Task: estimate the transition-state theory on r2SCAN+rVV10 (no better than guessing on published processes) result for the initial uptake of Mo(CO)6 after the inhibitor HCOOH (100 Pa; a layer with a one-molecule gap in each cell wherever it stays) on bare Mo(110) versus amorphous Si<sub>3</sub>N<sub>4</sub> with 4.3 NH<sub>2</sub> and 4.3 NH per nm² (under 10 Pa of precursor) (remark: this method missed its lab check on sticking probabilities; first steps on ideal surfaces, not a film's selectivity; one patch of a glass that a learned potential made; the slab has a lower form; this approach missed its lab check on selectivity).
Answer: log10 of the uptake rate ratio of Mo(110) to Si<sub>3</sub>N<sub>4</sub> at 150 °C -2.9 and log10 of the uptake rate ratio of Mo(110) to Si<sub>3</sub>N<sub>4</sub> at 250 °C -2.9